When the production of OH⁻ plus GeF3 by dissociative attachment of a free electron to vapor-phase GeF3(OH) is calculated with r2SCAN-D4//ωB97X-D3(BJ) (remark: not checked against measurements), the Eth (thermochemical, 0 K) is 2.60 eV.

When a single Mo atom adsorbed at the B step edge (triangular microfacet) of Ru(0001) is calculated with RPBE (remark: the same calculation in r2SCAN+rVV10 missed its lab check on metal adatoms), the adsorption energy at the base of the step, with respect to an isolated atom (negative means binding) is -5.111 eV.

We ran transition-state theory on PBE0-D3(BJ) on the gas-phase reaction V(OiPr)4 + NH3 → V(NH2)(OiPr)3 + iPrOH (remark: not checked against measurements; the barrier from the reactants' complex may be much higher) and found that its decadic logarithm of the rate per molecule (s⁻¹) at T = 200 °C with 100 Pa of the co-reactant is -5.6, its decadic logarithm of the rate per molecule (s⁻¹) at T = 300 °C with 100 Pa of the co-reactant is -4.3 and its decadic logarithm of the rate per molecule (s⁻¹) at T = 400 °C with 100 Pa of the co-reactant is -3.3.

We ran transition-state theory on rev-vdW-DF2//r2SCAN+rVV10 on TaCl5 adsorbed on a full inhibitor layer of (dimethylamino)trimethylsilane (bound by SiMe3(NMe2) → SiC5H14N* + ½ H2; 2.0 per nm²), less one molecule per cell, on clean molybdenum (110) surface (1.54 nm² cell) (remark: not checked against measurements; with estimated vibrations) and found that its molecular desorption activation energy from the local Arrhenius slope at 400 °C is 4.34 eV, its log10 k_des (k_des in s⁻¹) for desorption of the intact molecule at 250 °C is -24.2, its log10 k_des (k_des in s⁻¹) for desorption of the intact molecule at 400 °C is -14.9 and its log10 k_des (k_des in s⁻¹) for desorption of the intact molecule at 550 °C is -9.0.

When the gas-phase dissociative ionization e⁻ + Mo(NMe2) → Mo + NMe2⁺ + 2 e⁻ is calculated with r2SCAN-D4//ωB97X-D3(BJ) (remark: not checked against measurements; a ground state's spin is unsure; the ion is taken intact, though it has a lower isomer), the Eth (thermochemical, 0 K) is 10.68 eV.

We ran RPBE//rev-vdW-DF2 on the reaction Ti(CH3CH(CH3)O)2* + H* → Ti(CH3CH(CH3)O)* + CH3CH(CH3)OH* on Si-terminated C49-TiSi2(021) (axes a < c < b) (remark: this method puts whole depositions too far uphill; the surface itself rearranges) and found that its ΔEr (each adsorbed species calculated separately) is 0.54 eV.

We ran harmonic transition-state theory on optB88-vdW//rev-vdW-DF2 on the reaction SiH3I* → SiH2I* + H* on Si-terminated Mo3Si(110) (remark: the same calculation in rev-vdW-DF2 missed its lab check on barriers; it probably has a faster way to split) and found that its log10 k_fwd (s⁻¹) at 200 °C is 11.1, its log10 k_fwd (s⁻¹) at 300 °C is 11.6, its log10 k_fwd (s⁻¹) at 400 °C is 12.0 and its common logarithm of the reaction probability per molecule striking the surface from the gas at 300 °C is 0.0.

When a Ga atom (bonded to 5 O; to 4 O without the defect; 2.45 Å from the defect) at interstitial H (charge +1; as a hydroxyl; nearest metals Ga at 2.4 Å, Ga at 2.4 Å, Ga at 2.7 Å, Ga at 2.8 Å and Ga at 3.2 Å) in amorphous In-Ga-Zn oxide (In:Ga:Zn = 1:2:1) is calculated with LAK on r2SCAN geometries (remark: such values missed their lab check; a learned potential made the glass; includes a lasting rearrangement of the glass), the NQCC C_Q for Ga-71 is -14.5 MHz.

We ran DFT (r2SCAN) on a V_O+2H complex in a-InGaZnO (In:Ga:Zn = 1:3:2) (8 sampled sites that can trap electrons, Fermi level at the conduction band minimum) (remark: a learned potential made the glass; not checked against measurements) and found that its percentage of sites whose stable charge state is +2 is 100 %.

We ran rev-vdW-DF2 on Al(Me-amd)(CH3)2 adsorbed on Al/Ni-terminated NiAl(110) (Me-amd: N,N'-dimethylacetamidinate) (remark: this method missed its lab check) and found that its adsorption energy ΔE_ads (exothermic negative) is -1.38 eV and its formation energy taking Al(s), CH4(g), NH3(g) and H2(g) as the reference states is 3.21 eV.

We ran HSE06 (relaxed in HSE06) on H at an interstitial site in a-In2O3 (mean over samples, Fermi level at the conduction band minimum, against ½H2) (remark: a learned potential made the glass; the activation energy is too high, to judge by measurements) and found that its sum of the lowest formation energy and the long-range migration barrier, charge +1 is -0.31 eV.

We ran DFT (r2SCAN) on an O atom (bonded to 2 Ga and 1 Zn; 1.69 Å from the defect) at interstitial H (charge -1; as a hydroxyl; nearest metals Zn at 2.4 Å, Zn at 2.4 Å, Zn at 2.5 Å, In at 2.7 Å and Ga at 2.8 Å) in amorphous InGaZnO4 (remark: not checked against measurements; a learned potential made the glass; metals trap two of the electrons, and in HSE06 such forms are almost never as stable as charge +1; includes a lasting rearrangement of the glass; without the cell's charged background, about 0.2 eV higher per unit of positive charge; with the core hole its sign may differ) and found that its O 1s BE shift (initial state only) vs. mean O BE of the defect-free film is 0.12 eV and its initial-state O 1s core-level binding energy shift relative to the same atom in the defect-free structure is 0.05 eV.

When the hydrogen–hydrogen complex (H_i–H_i) in o-hafnium dioxide (Pca21, No. 29) (charge +1, spin 1/2, about C1 symmetry, nucleus: O with 4 Hf at 2.12 to 2.21 Å, 2.55 Å from the atom with the most spin) is calculated with hybrid DFT (HSE06) (remark: this charge is never the stable one; the electron may be partly the host's own), the ¹⁷O A-tensor eigenvalue of smallest magnitude is -11.0 MHz, the intermediate-magnitude principal value of the ¹⁷O hyperfine tensor is -11.0 MHz, the largest-magnitude principal value of the ¹⁷O hyperfine tensor is -23.4 MHz and the core-polarization contribution to the ¹⁷O isotropic hyperfine coupling constant is 2.53 MHz.

We ran RPBE//rev-vdW-DF2 on NbI2* → NbI* + I* on the Si-terminated NbSi2(10-12) surface (remark: this method puts whole depositions too far uphill; the surface itself rearranges) and found that its ΔEr (each adsorbed species calculated separately) is -0.37 eV.

We ran DFT-LDA on a (001) superlattice of perovskite SrTiO3 and CaTiO3 (1 and 1 cation planes in turn, stress-free, space group Pmc21, pseudocubic axes a ≤ b) (remark: not checked against measurements; omits the quantum motion that keeps real SrTiO3 non-polar) and found that its avg. Ti polar shift ∥ a is 0.048 Å, its mean Ti polar displacement along the b axis is 0.048 Å and its average polar displacement of Ti along c is 0.000 Å.

When interstitial H in HfSiO4 (I41/amd) (net spin 0 μB at charge +1 and 1 μB at charge 0) is calculated with DFT (r2SCAN) (remark: one charge is never the lowest (negative U); the carrier changes its orbital on the way; one vibration describes it poorly; such barriers missed their lab check, and real ones can be far lower), the classical hole trapping barrier from configuration-coordinate potential energy curves, defect charge 0 before capture is 0.15 eV.